First-principles data

Crystal  System  Theory  Remark  r_min(Co-Co) within the cluster [angstrom]  Nearest-neighbour distance to surface O [angstrom]  Total Bader charge of the cluster [e]  Hirshfeld-partitioned net spin moment on the supported cluster [μB]  Adhesion energy relative to the free cluster frozen in its supported geometry (positive = bound) [eV]
Co_3 on low-temperature (α) cristobalite SiO2(101), 4.9 F·nm⁻²  lowest in energy among the flat-lying isomers  r2SCAN+rVV10  the flat form isn't level  2.18  1.94  0.65  5.1  1.09